When AsIn4N2P (Cm) is calculated with AM05 (remark: doubtful: it includes the strain energy of another functional's geometry), the mixing energy relative to In4N3P and In4As3P in the Cm structure is 87.92 meV per atom.